Computed values

Ti2Au3 (space group No. 129) by HSE06 → net magnetic moment μ 0.1 μB per atom
PbTe, (11-20) slab, around 11 angstroms thick, outermost lead swapped out for mercury by HISS → calculated E_gap 0.8 eV
(11-20)-oriented Ti3MoC3N surface (space group No. 160), 6.0-Å-thick slab by r2SCAN → calculated E_gap 0.0 eV
LaRuZn, (10-10) slab, with a thickness of about 12 Å, orientation given in the ordered crystal's own axes by r2SCAN → calculated E_gap 0.0 eV
In2SnTe (space group I-42d), neutral Sn-on-Te antisite, 32-atom cell by r2SCAN → average nearest-neighbor outward relaxation at the defect site -0.084 Å, maximum displacement of a host atom from its unrelaxed position 0.136 Å
Y7Rh3 (space group No. 186) by HISS → DOS near EF (about ±0.4 eV) 0.826 states/eV per atom
Na2CdBr2Cl2 (space group Cmmm) by WC → conduction-band effective mass 0.37 mₑ
auricupride (AuCu3), Ir on the Cu site (IrCu), 1 in every 24 substituted by HSE06 (remark: doubtful: it includes the strain energy of another functional's geometry) → ΔE_sub 0.9 eV
ZrTiV2N4 (space group R-3m), B substituting for N (next to 3 Ti and 3 Zr), 12.5% B by optB86b-vdW → DOS near EF (about ±0.4 eV) 0.623 states/eV per atom
IrGaAl4 (space group Fddd) by r2SCAN → unit-cell parameter a 8.413 Å, unit-cell parameter b 8.437 Å, c-axis lattice parameter 11.81 Å
ZrTiPt2Si2 (space group R3m), (11-20) surface, 4.2 Å film by PET-MAD-S 1.6 (machine-learned potential) → surface energy γ 2.0 J m-2
Ag2Ga2S3O (space group No. 5) by HSE06 → calculated E_gap 2.0 eV